Computed values

At the rev-vdW-DF2 level, GaSe (space group C2/m) shows a lowest zone-centre optic mode frequency (negative when imaginary) of 93.90 cm⁻¹.
At the MACE-MPA-0 (machine-learned potential) level, CoTe (space group P63/mmc, #194) ((0001) in-plane biaxial strain of +1.5%) shows a lowest zone-centre optic mode frequency (negative when imaginary) of 58.13 cm⁻¹.
According to PET-OMAD-S+D3(BJ) (machine-learned potential), Cs2SnI6 (space group Fm-3m) (-2% uniaxial strain along [001]) has a lowest zone-centre optic mode frequency (negative when imaginary) of 10.57 cm⁻¹.
According to SevenNet-0 (machine-learned potential), V4BaCs2O12 (space group P4/mmm, #123) has a lowest zone-centre optic mode frequency (negative when imaginary) of 19.08 cm⁻¹.